Calculated properties

formula, space group, case, functional, remark, result
Y2Ni4SnGe3, "P-4m2, no. 115", "neutral germanium on the nickel site (site 2 of 3), 30-atom cell", hybrid DFT (HSE06), -, density of electronic states g(E) within roughly 0.4 eV on either side of the Fermi level 0.339 states/eV per atom
Np4SO3, "Pm-3m, no. 221", -, TASK, doubtful, density of electronic states g(E) within roughly 0.4 eV on either side of the Fermi level 0.966 states/eV per atom; spin polarization P close to the Fermi level 68.40 %